First-principles data

We ran AM05 on trigonal Hf$_2$Pt$_3$Si$_4$ (P$\bar{3}$m1) and found that its heat of formation is -0.6 eV/atom.
We ran HISS on tetragonal ReCoIn (I4mm) and found that its N(E) within ~0.2 eV of E$_F$ is 0.312 states/eV per atom, its spin polarization near the Fermi level is -5.35 % and its highest spin moment of any atom is 1.229 μ_B.
When rhombohedral Ta$_4$Co$_7$Ag (R$\bar{3}$m) (-2% uniaxial strain along [1-100]) is calculated with hybrid DFT (HSE06), the N(E) within ~0.4 eV of E$_F$ is 0.526 states/eV per atom, the spin polarization near the Fermi level is 12.41 % and the highest spin moment of any atom is 2.101 μ_B.
We ran DFT (r2SCAN) on Co3In2 (P-3m1) and found that its bulk modulus is 111 GPa.
When monoclinic Al$_2$Ga$_2$S$_5$Se (C2) is calculated with DFT-PBEsol, the bulk modulus is 94 GPa.
We ran MS-PBEl on Sc3RuIr2Al3 (P-62m) (on the lattice of Sc3RuIr2Ga3) and found that its calculated band gap is 0.0 eV.
When VCo3 (Pm-3m) (+3% biaxial strain in the (111) plane, other dimensions held) is calculated with DFT-PBEsol, the calculated band gap is 0.0 eV.
We ran Stillinger-Weber (force field) on trigonal Cd$_4$Hg$_2$S$_5$Se (P3m1) and found that its minimum optical phonon frequency ω$_{min}$ at the Γ point (imaginary modes negative) is 33.49 cm-1.
We ran AM05 on LaMg5 (F-43m) and found that its N(E) within ~0.2 eV of E$_F$ is 0.565 states/eV per atom.
When tetragonal InAl$_4$As$_4$Sb (I$\bar{4}$m2) (+2.4% biaxial strain in the (001) plane) is calculated with DFT (r2SCAN), the hole effective mass (harmonic mean over directions) is 0.216 m_e, the strain energy E$_s$ is 8.862 meV/atom and the half-trace of the in-plane stress tensor (compression negative) is 2.300 GPa.
When LiCd2AlSe4 (I-4) is calculated with hybrid DFT (HSE06), the heat of formation is -1.0 eV/atom.
We ran r2SCAN+rVV10 on monoclinic Sn$_2$Ge$_2$SeTe$_3$ (Pm) (+1.6% uniaxial strain along [010]) and found that its volume is 29 Å^3/atom.
When HfAg (P4/nmm) is calculated with vdW-DF2, the heat of formation is -0.1 eV/atom.
We ran hybrid DFT (HSE06) on trigonal Hf$_4$SnS$_4$Se$_6$ (P3m1) (+3% uniaxial strain along [1-100]) and found that its calculated band gap is 1.0 eV.
We ran HSE12s on cubic PuIn$_3$ (Pm$\bar{3}$m) (remark: not the ground state; doubtful) and found that its net magnetic moment μ is 1.3 μB/atom.
We ran GW (G0W0@r2SCAN) on hexagonal CaAl$_2$As$_2$ (P6$_3$/mmc) and found that its calculated min. direct gap is 2.099 eV.